| Formula | Space group | Case | measured | Functional | Remark | Result |
|---|---|---|---|---|---|---|
| FeCo5Ga2 | I4/mmm | +2% uniaxial strain along [100] | - | r²SCAN | - | net magnetization 1.34 μB per atom |
| C3Br5AuClN | P21/m | - | - | DSH | doubtful: the cell's symmetry or starting geometry may have kept it from a lower structure | calculated direct band gap 5.411 eV |
| monoclinic W2Ta5 | C2/m | (001) plane strained biaxially by -1% | - | r2SCAN+SOC | - | N(E) within ~0.2 eV of EF 0.888 states/eV per atom |
| tetragonal ZrHf2Mg2 | I4/mmm | - | - | PET-OMat-S (machine-learned potential) | - | lowest zone-centre optic mode frequency (negative when imaginary) 68.53 cm^-1 |
| tetragonal Ni2TaW5 | P-4m2 | - | - | OFR2 | - | N(E) within ~0.2 eV of EF 1.177 states/eV per atom |
| Ge2Si7C | Imm2 | - | - | MACE-MPA-0 (machine-learned potential) | - | G_VRH 43.76 GPa; Hill-averaged Young's modulus 112.2 GPa; Hill-averaged Poisson ratio 0.282; empirically predicted hardness HV 6.608 GPa; polycrystalline longitudinal sound velocity 6.773 km s⁻¹; aggregate shear-wave velocity VS 3.732 km s⁻¹ |
| h-WO3 | P6/mmm | +2% biaxial strain in (11-20), no Poisson relaxation | unstrained WO3 (P21/c): electron mass = 0.9 m_e (298 K, approximate value) | r²SCAN | - | electron band mass 0.28 m0 |
| triclinic C10H5ClSe3 | P-1 | - | - | HSE06+D3 | - | calculated direct band gap 1.706 eV; reciprocal of the direction-averaged inverse hole effective mass 3.069 m0 |
| rhombohedral ZnMg4S5 | R3m | under uniaxial strain of +1.5% in the [11-20] direction | - | HSE | - | atomic volume 22.2 Å^3/atom |
| monoclinic AlIn4Sb5 | Cm | - | - | SG4 | - | atomic volume 33.3 Å^3/atom |
| tetragonal Al4Pd5Y | P4/mmm | under uniaxial strain of -0.75% in the [100] direction | - | r²SCAN | doubtful: the k-mesh, or the interpolation on it, may be too coarse | average transverse strain 0.255 % |
| monoclinic La3Te2S2 | C2/m | - | - | MACE-MPA-0 (machine-learned potential) | - | atomic volume 33.3 Å^3/atom |
| orthorhombic Ta2TiZrSi4Ge4 | Pmm2 | - | - | r²SCAN | - | N(E) within ~0.4 eV of EF 0.445 states/eV per atom |
| tetragonal Sn3PdP4 | I-42m | - | - | r²SCAN | - | N(E) within ~0.2 eV of EF 0.060 states/eV per atom |
| monoclinic PbZn3Sn4Se2Te6 | Pm | - | - | HSE | - | calculated direct band gap 0.807 eV |
| Ga2BiSb | P-4m2 | P-4m2 order with 33% unlike pairs | - | r²SCAN | - | energy per atom referenced to the P-4m2-ordered phase with 17% unlike pairs 0.621 meV atom⁻¹ |
| Pb2STe | R-3m | R-3m order with 38% unlike pairs | - | GGA-PBEsol | - | atomic volume 29.3 Å^3/atom |
| Ga4NP2As | Cm | - | - | GGA-PBEsol | - | atomic volume 18.1 Å^3/atom |
| KSrP | P4/nmm | - | - | r²SCAN | - | formation energy -0.87 eV per atom |
| MnRhNiIn | Pmmm | - | - | r²SCAN | - | orbital magnetic moment of the most magnetic element 0.008 μB; Hill-averaged Poisson ratio 0.330; polycrystalline longitudinal sound velocity 5.027 km s⁻¹; aggregate shear-wave velocity VS 2.534 km s⁻¹; θD from the mean sound velocity 345.8 K |
| rhombohedral Rh3PtCo4 | R3m | - | - | MACE-MPA-0 (machine-learned potential) | - | G_VRH 110.7 GPa; Hill-averaged Young's modulus 286.2 GPa; C11 424.1 GPa; C12 160.3 GPa; C13 131.1 GPa; C33 382.9 GPa |
| monoclinic ZrHfMg2N4 | P2/m | - | - | LDA+U | - | atomic volume 10.9 Å^3/atom |
| orthorhombic SrBa3Ge2O8 | Amm2 | shear strain of +4.5% between the [100] and [010] directions | - | GGA-PBEsol | - | reciprocal of the direction-averaged inverse hole effective mass 1.751 m0; E_strained − E_unstrained 5.142 meV atom⁻¹; shear component of the stress tensor 2.580 GPa |
| orthorhombic Sn5STe4 | Imm2 | - | - | revTPSS | doubtful: the gap is so narrow that the bands may be crossed or inverted | calculated energy gap 0.13 eV |